A W atom (bonded to 6 C) of intact adsorbed W(CO)6 on Mo(110), with half a layer of O in threefold hollows (2×1) (coverage 0.89 per nm²) was studied in r2SCAN+rVV10 (remark: at best metastable, as a reacted form is lower), where its shortest W–C bond equals 1.97 angstrom, its longest W–C bond length equals 2.24 angstrom and its z coordinate relative to the highest non-hydrogen atom of the slab without adsorbate equals 2.3 angstrom.